crystal & case & method & remark & result \\
\hline
(101) facet of SiO$_2$ (α-cristobalite) terminated by OCH$_3$ at an areal density of 4.9 nm⁻² & band of the Si-O stretch of O bonded to C and Si (mixed with the O-C stretch of CH3 bonded to O; motion of the slab's own bonds; 8 modes per cell), in-plane cell area of 1.6 nm² & r2SCAN+rVV10 & - & mean length of the stretching bonds 1.619 Å; Cartesian force constant between the bond's two atoms (along the bond) 26.8 eV/Å² \\
NH$_2$/NH-terminated β-Si$_3$N$_4$(0001) (6.0 NH$_2$ nm⁻², 6.0 NH nm⁻²) & band of the antisymmetric N-H stretch of weakly hydrogen-bonded NH2 bonded to Si (3 modes per cell) at the reacting site before the step N-H* + Si(nPr)(OMe)3 → N-Si(nPr)(OMe)2* + MeOH, in-plane cell area of 1.5 nm² & rev-vdW-DF2 & - & mean length of the stretching bonds 1.021 Å \\
bare Rh(111) surface & band of the antisymmetric In-C stretch of CH3 bonded to In (one mode per cell) at the reacting site after the step InMe3 → InMe2* + Me*, in-plane cell area of 1.0 nm² & rev-vdW-DF2 & the product may have lower forms & mean length of the stretching bonds 2.199 Å \\
hydroxylated m-HfO$_2$($\bar{1}$11) (2.3 terminal OH and 2.3 μ-OH per nm²) & band of the antisymmetric Hf-O stretch of O bonded to four Hf (one mode per cell) at the reacting site before the step (O)2HfCl2* + H2O → (O)2HfCl(OH)* + HCl (earlier: HfCl4 binds at O-H and loses Cl as HCl, then the grafted group loses Cl as HCl to another O-H), in-plane cell area of 1.3 nm² & rev-vdW-DF2 & - & mean length of the stretching bonds 2.120 Å \\